Calculations on Au₂As₃ [#12] with SCAN (remark: doubtful: it includes the strain energy of another functional's geometry) yield a formation enthalpy of -0.09 eV per atom.
Calculations on a 2D sheet of NbMoSe₄ [#8] (1 layer) with PBE+D3(BJ) yield a formation enthalpy of -0.63 eV per atom.